DFT results

AsB2P (P3m1, #156), 3 + 3 superlattice
functional: DFT (LDA)
theoretical band gap: 0.77 eV

InLaMgZn2 (F222, #22)
functional: DFT-PBEsol
theoretical band gap: 0.00 eV

ordered Zn0.5Cd0.5N6 (P1, #1)
functional: AM05
theoretical band gap: 2.97 eV

Mg2RhAu4 (I4/mmm)
functional: HSEsol
theoretical band gap: 0.00 eV